C7H5ClN2O (P21/c) was studied in r2SCAN+rVV10, where its enthalpy of formation equals -0.16 eV/atom.
Within DFT-r2SCAN, Mo2Ni6P3 (Pmmn) is found to have an enthalpy of formation of -0.48 eV/atom.